* Y5Pd2Sn (I4/mcm, No. 140): DFT-r2SCAN width of the hyperbolic frequency range 0.00 eV, absorptive part ε2 of the interband dielectric function averaged from 800 to 2500 nm 36
* Sr3Mg2Au4 (C2/m, No. 12): DFT-r2SCAN Im ε_inter at ħω = 0.5 eV 66, Im ε_inter at ħω = 0.75 eV 43, Im ε_inter at ħω = 1 eV 25, Im ε_inter at ħω = 1.25 eV 23, Im ε_inter at ħω = 1.5 eV 19, Im ε_inter at ħω = 2 eV 12
* AgMnSeF2 (P4/mmm): DFT-r2SCAN reflectance at 450 nm 9 %, reflectance at 550 nm 5 %, reflectance at 633 nm 53 %, reflectance at 650 nm 55 %
* Ba2Au4SnSb3 (P-4m2, No. 115): r²SCAN+rVV10 unscreened Drude plasma energy 3.51 eV, smallest principal Drude plasma energy ħω_p 2.49 eV, lowest plasmon frequency 11.44 eV, solar absorptance at zero transmittance 45 %, visible light transmittance of a 10 nm film 28 %, width of the hyperbolic frequency range 0.00 eV
* Fr2AgAuCl6 (I4/mmm, No. 139): r²SCAN+rVV10 energy above the convex hull 0.0 meV per atom, crystallographic density Dx 5.50 g/cc, formation energy with SOC -1.363 eV atom⁻¹
* NiCu5Zn (Cm, No. 8): DFT-r2SCAN ħω_p 7.22 eV, Fermi-surface rms average of vF 7.91 ×10⁵ m/s, ρ·λ 7.62 ×10⁻¹⁶ Ω m², lowest plasma frequency ωp 7.15 eV, max. plasma freq. 7.32 eV, resistivity scaling figure of merit ρλ for the best axis 7.28 ×10⁻¹⁶ Ω m²
* BaAu11Sn (C2/m, No. 12): DFT-r2SCAN formation energy -0.22 eV atom⁻¹
* Tl2ThAs2O6 (C2/m, No. 12): r²SCAN+rVV10 Tl 6s orbital occupancy per atom 1.9, occupied Tl 6s band center relative to the valence band maximum -3.88 eV, Tl 6p orbital occupancy per atom 0.6, occupied Tl 6p band center relative to the valence band maximum -3.01 eV, Th 6d orbital occupancy per atom 1.5, occupied Th 6d band center relative to the valence band maximum -4.31 eV